Calculated properties

[PBE+D3(BJ)] (11-20)-oriented InAgAu3 surface [P3m1, No. 156], 6.9 Å thick (remark: doubtful): N(E) within ~0.2 eV of EF = 0.404 states/eV per atom
[rev-vdW-DF2] MoWSeTe3 [P3m1, No. 156], substitutional phosphorus on the tellurium site (P_{Te}) (site 1 of 3), 1 in every 12 substituted: a-axis lattice constant = 3.465 Å, unit-cell parameter c = 13.63 Å, average distance from the dopant site to its 3 nearest neighbors = 2.399 Å, volume change per atom = -2.012 %